First-principles data

Calculations on the ilmenite-type LN (10-11) surface (13.0 Å thick) with vdW-DF2 yield an IP of 7.67 eV. With PBE, we obtain for ZnMgGe2O6 [#146] a static relative permittivity of 14.2. Calculations on the (10-10) surface of CoNi2Si6 [P-3m1] (13.0 Å film) with PBE yield a mean density of states in a window of roughly ±0.2 eV centred on EF of 0.308 states/eV per atom. With PBE, we obtain for a Zr_Ta center in ferroelectric lithium tantalate (sublattice concentration 1/8) a total spin moment per cell of 1 μB and a maximum local spin moment of 0.083 μB. With LDA, we obtain for the (11-20) surface of Mg3SSe2 [P3m1] (4.1 Å film) an IP of 6.29 eV. With PBE+D3(BJ), we obtain for a two-dimensional crystal of TaSSe [#11] (3L) an average nearest-neighbor distance of 2.503 Å, a z_max − z_min of the atomic positions of 15.76 Å and an average layer-to-layer distance of 6.191 Å. With PBE, we obtain for a V_As^{0} center (site 1 of 6) in AlGaAs2 [#156] (48 atoms per supercell, pure elements as reference) (remark: doubtful: it includes the strain energy of another functional's geometry) an E_f of 3.42 eV. With PBE, we obtain for the (010) surface of Ga2AlN3 [Imm2] (9.5 Å film) a surface formation energy of 1.72 J m-2. Calculations on the (110) surface of AgY [Pm-3m] (10.1 Å film) with MACE-MPA-0 (machine-learned potential) yield a surface formation energy of 0.94 J m-2. Calculations on Cd3MgS2Te2 [#160] with PBEsol yield a lattice constant a of 4.339 Å, a c of 42.51 Å, a density ρ of 4.894 g/cm^3, an average nearest-neighbor distance of 2.595 Å and a shortest interatomic distance d_min of 2.433 Å. With SCAN, we obtain for the (110) surface of WGeSi [I4mm] (11.5 Å film) (remark: doubtful) a mean density of states in a window of roughly ±0.2 eV centred on EF of 0.538 states/eV per atom. With PBEsol, we obtain for ZrTiS2 [P4mm] (remark: without LO-TO splitting) a highest optical phonon frequency at Γ of 356 1/cm. Calculations on the hexagonal rhenium diboride (10-10) surface (10.1 Å thick) with PBE yield an E_vac − EF of 4.75 eV. Calculations on the CuPt-ordered GaInP2 (11-20) surface (6.0 Å thick) with CHGNet 0.3.0 (machine-learned potential) yield a surface formation energy of 0.29 J m-2. With rev-vdW-DF2, we obtain for VYS6 [#6] a lattice constant a of 5.083 Å, a b of 3.420 Å, a c of 9.216 Å, a density ρ of 3.466 g/cm^3, an average nearest-neighbor distance of 2.294 Å and a cell angle beta (conventional cell) of 96.52 °. Calculations on Zr substituting for Sc in rock-salt ScN [Fm-3m] (1 in 16) with PBEsol yield a mean density of states in a window of roughly ±0.4 eV centred on EF of 0.069 states/eV per atom. Calculations on YSc3InN5 [Cm] with r2SCAN+rVV10 yield a hole effective mass mh* harmonically averaged over directions of 0.679 m₀. With r2SCAN, we obtain for the (110) surface of Ni2ZnGa [P4/mmm] (6.1 Å film) an E_vac − EF of 4.87 eV. Calculations on the SnZnCTe (11-20) surface [#160] (5.7 Å thick) with WC yield an E_vac − EF of 4.47 eV. Calculations on a V_Ge^{0} center (next to 3 Ge and 1 Si) in Ge2Si [#12] (Ge-rich limit, 36-atom supercell under +0.5% (001) biaxial strain ({311} of the parent cubic lattice)) with PBE (remark: doubtful: it includes the strain energy of another functional's geometry) yield an E_f of 2.24 eV. With r2SCAN, we obtain for the (11-20) surface of wurtzite AgBr [P63mc] (4.4 Å film) (remark: doubtful: it includes the strain energy of another functional's geometry) a surface formation energy of 0.14 J m-2. With PBE+D3(BJ), we obtain for the Al2Mg (11-20) surface [#164] (7.4 Å thick) (remark: doubtful: it includes the strain energy of another functional's geometry) a surface formation energy of 1.13 J m-2. With PBE, we obtain for the BiCuAu (1 0 0) surface [#129] (6.3 Å thick) a mean density of states in a window of roughly ±0.2 eV centred on EF of 0.559 states/eV per atom. Calculations on C substituting for N (site 6 of 6) in In2AlN3 [P3m1] (1 in 18) with PBEsol+D3(BJ) (remark: doubtful: it includes the strain energy of another functional's geometry) yield a ΔE_sub of 4.15 eV.